First-principles data

the reaction cyclo[C(CH2CH3)CH2CHCHCHCH]* → PhEt* + H* on Ru(0001), PhEt: ethylbenzene by optB88-vdW//rev-vdW-DF2 (remark: the same calculation in rev-vdW-DF2 missed its lab check) => activation barrier from the adsorbed reactant 0.51 eV
a-InGaZnO (In:Ga:Zn = 5:1:3), Zn atom (bonded to 4 O; to 5 O without the defect; 3.63 Å from the defect) at interstitial H (charge -1; as a hydroxyl; nearest metals Zn at 2.6 Å, In at 2.6 Å, Zn at 3.0 Å, In at 3.0 Å and In at 3.2 Å) by HSE06 on r2SCAN geometries (remark: such values missed their lab check; a learned potential made the glass; it may ionize in a larger cell; metals trap two of the electrons, and in HSE06 such forms are almost never as stable as charge +1; includes a lasting rearrangement of the glass) => quadrupole coupling C_Q of ⁶⁷Zn 29.2 MHz
process SeHBr(g) + e⁻ → SeBr(g) + H⁺(g) + 2e⁻ by B2GP-PLYP-D3(BJ)//ωB97X-D3(BJ) (remark: not checked against measurements) => thermochemical threshold energy at 0 K 16.46 eV
diamond (C), Ti_{C} center, neutral, 1e20 defects/cm³ by PBEsol (partly with r2SCAN force constants) + T-matrix and Boltzmann transport (remark: the same calculation in r2SCAN missed its lab check; from a small supercell, whose images affect the defect strongly) => reduction of the lattice thermal conductivity at 300 K 76 %, added thermal resistivity at 300 K 1.3 m K/kW
methyl-terminated amorphous SiO2 with residual OH (2.8 Si-CH3 and 1.4 OH per nm²), a model of SiOCH, reaction O-H* + AlMe2(OiPr) → O-AlMe(OiPr)* + CH4 (AlMe2(OiPr) = isopropoxodimethylaluminium), 1.45 nm² cell by r2SCAN+rVV10 (remark: one patch of a glass that a learned potential made; the slab may have a lower form) => Bader charge of the reacting O atom at the transition state -1.57 e, Bader charge of the reacting H atom at the transition state 0.54 e, Bader charge of the reacting Al atom at the transition state 2.48 e, Bader charge of the reacting C atom at the transition state -0.69 e
gas-phase ion-pair formation e⁻ + ZnCpCl → ZnCl⁻ + Cp⁺ + e⁻ by ωB97M-V//ωB97X-D3(BJ) (remark: not checked against measurements) => thermochemical threshold energy at 0 K 9.08 eV
Be–I pair (neutral atoms, isolated), lowest electronic state found, spin-unrestricted by scalar-relativistic r2SCAN => net number of unpaired spins (0.45 Å apart) 1, net number of unpaired spins (0.5 Å apart) 1, net number of unpaired spins (0.6 Å apart) 1, net number of unpaired spins (0.7 Å apart) 1, net number of unpaired spins (0.8 Å apart) 1, net number of unpaired spins (0.9 Å apart) 1
gaseous GeCl(NMe2)2, name: chlorobis(dimethylamido)germanium by binary-encounter-Bethe (BEB) theory on Hartree-Fock orbitals with an ωB97M-V threshold (remark: not checked against measurements; its ionization threshold is unsure) => total electron-impact ionization cross section at 8 eV 0.0344 Å², total electron-impact ionization cross section at 10 eV 0.338 Å², total electron-impact ionization cross section at 12 eV 1.01 Å², total electron-impact ionization cross section at 15 eV 2.89 Å², total electron-impact ionization cross section at 20 eV 7.47 Å², total electron-impact ionization cross section at 30 eV 14.4 Å²
O vacancy in the vicinity of the a-InGaZn4O7/a-Al2O3 interface, 5.0 Å into the amorphous InGaZn4O7 from interface 1, at a site bonded to 1 Ga + 3 Zn by DFT-HSE06 (remark: one site in one model) => net spin moment (charge state +1) 1 μB, shortest distance across the vacancy, Ga-Zn (charge state +1) 2.65 Å, largest Hirshfeld spin of one atom, on Ga (charge state +1) 0.34 μB
hcp Ru(0001) / L10 TiAl(101) junction, listed from the bottom up, matched at 4:2 surface cells, strained by up to 2.7%, close-packed rows parallel by r2SCAN + Landauer transport (remark: this method missed its lab check on sharp joins of pure metals; an idealized interface; may not be converged; its magnetic state is unsure) => specific resistance of one spin channel alone (spin up) 2.52 fΩ m², specific resistance of one spin channel alone (spin down) 2.56 fΩ m²
CHCHCHCHCH* + O* → CHCHCHCHC* + OH* on Ir(111) by r2SCAN+rVV10//rev-vdW-DF2 (remark: not checked against measurements) => reaction energy (each species adsorbed separately) -0.11 eV
elementary step BF2* + * → BF* + F* on Rh(211) by harmonic transition-state theory on rev-vdW-DF2 (remark: this method missed its lab check on barriers) => log10 of the forward rate constant in s⁻¹ (200 °C) 4.0, log10 of the forward rate constant in s⁻¹ (300 °C) 5.5, log10 of the forward rate constant in s⁻¹ (400 °C) 6.6, log10 of the backward rate constant in s⁻¹ (300 °C, per site at unit coverages) 4.8